HSE06 run on 4H-SiC (space group P63mc, #186), oxygen interstitial, 4H polytype, charge -1, spin 1/2, about Cs symmetry, nucleus: C with 4 Si at 1.89 to 1.90 Å, 3.52 Å from the atom with the most spin, mean of 2 alike (remark: this charge is never the stable one; probably depends on the cell's size) finished: principal ¹³C hyperfine value (smallest in size) = 40.6 MHz, principal ¹³C hyperfine value (middle in size) = 40.8 MHz, principal ¹³C hyperfine value (largest in size) = 41.1 MHz, core-polarization part of the isotropic ¹³C hyperfine coupling = 1.19 MHz